Calculated properties

DFT-r2SCAN gives rhombohedral Li<sub>2</sub>BaTb<sub>3</sub>ScTe<sub>6</sub> (space group R3m) (remark: 4f moments left out) a magnetic moment of 0.00 μB per atom.